DFT results

* Mo2C (space group Pbcn), Y on Mo's site: r2SCAN q<sub>Bader</sub>(Y) 1.55 e, atomic magnetic moment of yttrium 0 μB, Ω<sub>rel</sub> 8.9 Å3, nearest Y–C separation 2.28 Å, nearest Y–Mo separation 2.93 Å
* alpha-SnO (space group P4/nmm), Y on Sn's site next to Y on Sn's site, charge 0, atom: Y with 5 O at 2.10 to 2.26 Å, part of the defect: r2SCAN ground-state partial charge on yttrium from Bader analysis 2.17 e
* bixbyite Y<sub>2</sub>O<sub>3</sub>, V<sub>Y</sub>–V<sub>O</sub>, charge -3, on the Y site with 6 O at 2.28 Å, atom: Y with 5 O at 2.21 to 2.42 Å, 2.3 Å from the defect: r2SCAN (remark: the vacancy's electrons may be shared out unevenly) ground-state partial charge on yttrium from Bader analysis 1.62 e, change in Y Bader charge relative to the perfect crystal -0.58 e
* NbSi2 (space group P6222), Y migration by the vacancy mechanism, on Nb's site, paired with a vacancy of Nb: r2SCAN Bader charge of Y in the lowest-energy configuration 1.39 e, m_Y, lowest-energy state 0 μB, relaxation volume in the lowest-energy state 7.1 Å3, closest Y-Si contact in the lowest-energy structure 2.70 Å, closest Y-Nb contact in the lowest-energy structure 3.23 Å
* zircon-type HfSiO<sub>4</sub>, V<sub>O</sub>–Y<sub>Hf</sub>, charge +1, atom: Y with 7 O at 2.15 to 2.37 Å, part of the defect: r2SCAN ground-state partial charge on yttrium from Bader analysis 2.28 e
* monoclinic HfO2 (space group P21/c), Y on Hf's site next to interstitial Li, charge 0, atom: Y with 7 O at 2.16 to 2.38 Å, part of the defect: r2SCAN ground-state partial charge on yttrium from Bader analysis 2.23 e
* interstitially incorporated Y in amorphous LaAlO<sub>3</sub>, q = +3, average of the lowest-energy sites of the cells: r2SCAN (remark: a learned potential made the glass) net atomic charge of Y from Bader analysis 2.20 e, total magnetic moment 0.0 μB
* wurtzite AlN (space group No. 186), Y<sub>Al</sub>–Si<sub>Al</sub>, charge +1, atom: Y with 5 N at 2.15 to 2.88 Å, part of the defect: r2SCAN ground-state partial charge on yttrium from Bader analysis 1.96 e